When the reaction B-O + HCl → B-Cl + H-O of one molecule with one B-O bond in B- and P-doped silica glass with B:P:Si = 3:2:14 (simulated as Si28B6P4O75) (for cleavage of one typical 1.38 Å bond between the B under attack (bound to 3 O) and the departing O (bound to 1 B and 1 P, bond angle 142°)) is calculated with r2SCAN+rVV10 (remark: the glass is a bond-switching model), the zero-point correction to the energy of the molecule beside the bond before it reacts (relative to the free gas and the empty glass) is 0.06 eV, the zero-point correction to the transition-state energy (relative to the free gas and the empty glass) is 0.03 eV and the zero-point correction to the reaction energy (from the free gas and the empty glass) is 0.14 eV.